First-principles data

PBEsol gives CoNi$_4$ [I4/m] a K$_0$ of 233 GPa.
r²SCAN gives the (110) surface of half-Heusler MgPdSb [F-43m] (6.6 Å film) a work function of 4.37 eV.
r2SCAN+SOC gives TiAg$_4$(100) [I4/m] (6.4 Å film) a work function of 4.35 eV.
HISS predicts that neutral antisite Ru on the Nb sublattice (Ru$_{\mathrm{Nb}}$) (next to 4 Nb and 4 Ru) in Nb$_3$Ru [P4/mmm] (32-atom cell) has a mean density of states in a window of roughly ±0.4 eV centred on E$_F$ of 0.476 states/eV per atom.
HSE06 predicts that Zr on the Hf site (Zr$_{\mathrm{Hf}}$) in Hf$_2$GaAl$_3$ [R$\bar{3}$m] (1 in 8) has a mean density of states in a window of roughly ±0.4 eV centred on E$_F$ of 0.252 states/eV per atom.
PBEsol gives AgZnPSO$_3$ [P1] a Hill-averaged shear modulus G$_H$ of 17.61 GPa, an E$_{Hill}$ of 47.89 GPa, a frequency of the highest optical mode at Γ in the computed cell of 1029 cm^-1, a ΔE$_{mix}$ vs. I$\bar{4}$ AgZnPO$_4$ and I$\bar{4}$ AgZnPS$_4$ of -17.03 meV per atom, a polycrystalline Poisson's ratio ν (Hill average) of 0.360 and a longitudinal wave velocity of the polycrystalline aggregate of 4.325 km/s.
PBEsol gives CsCa$_2$O$_6$I [R3] (remark: doubtful) a direction-averaged hole mass m$_h$ (harmonic mean) of 3.716 mₑ.
r²SCAN predicts that Br on the O site (Br$_{\mathrm{O}}$) (next to 1 Sn) in Ruddlesden-Popper dibarium stannate (1 in 20) has an a-axis lattice constant of 4.197 angstrom, a lattice parameter c of 13.80 angstrom, an average distance from the impurity site to its closest neighbour of 2.806 angstrom and an atomic volume change ΔΩ/Ω$_0$ of 5.620 %.